Simulation summary

r²SCAN predicts that the (001) surface of Ca6Zn5Sn (Immm) (7.7 Å film) has a ⟨dNN⟩ of 3.124 Å, an extent of the slab's atomic coordinates along the surface normal of 5.337 Å and a minimum interatomic distance of 3.033 Å.
HSE gives the (100) Cd2HgS2Te surface (No. 119) (6.5 Å film) a ⟨dNN⟩ of 2.556 Å, an extent of the slab's atomic coordinates along the surface normal of 5.008 Å and a minimum interatomic distance of 2.492 Å.
r²SCAN gives the (110) Ru2PtNiAl4 surface (No. 123) (10.6 Å film) a ⟨dNN⟩ of 2.518 Å, an extent of the slab's atomic coordinates along the surface normal of 8.606 Å and a minimum interatomic distance of 2.417 Å.
r²SCAN predicts that the (010) WRuCu2Al6 surface (No. 38) (6.4 Å film) has a ⟨dNN⟩ of 2.539 Å, an extent of the slab's atomic coordinates along the surface normal of 4.941 Å and a minimum interatomic distance of 2.411 Å.
GGA-PBEsol predicts that the (110) Y2CoAg surface (No. 123) (7.1 Å film) has a ⟨dNN⟩ of 2.831 Å, an extent of the slab's atomic coordinates along the surface normal of 4.801 Å and a minimum interatomic distance of 2.619 Å.
GGA-PBEsol gives a (110) thin film of OsAl (about 11 Å thick, with Ir for the outermost Os) a ⟨dNN⟩ of 2.560 Å, a vertical distance between the top and bottom atoms of 8.535 Å and a distance from a substituent to the closest unsubstituted atom of the slab of 2.532 Å.
r²SCAN gives the (100) Sc2MoSi2 surface (No. 127) (10.0 Å film) a ⟨dNN⟩ of 2.557 Å, an extent of the slab's atomic coordinates along the surface normal of 8.777 Å and a minimum interatomic distance of 2.411 Å.
r²SCAN gives the (110) Ti3FeN surface (No. 63) (5.7 Å film) a ⟨dNN⟩ of 2.060 Å, an extent of the slab's atomic coordinates along the surface normal of 4.644 Å and a minimum interatomic distance of 1.953 Å.